Simulation summary

Na₃Li₃Sb₂ (P6̄m2, #187); GGA-PBEsol (remark: doubtful: the cell and its end members may not have kept one structure); alloy formation enthalpy from the P63/mmc parent compounds Na₃Sb and Li₃Sb: 59.43 meV atom⁻¹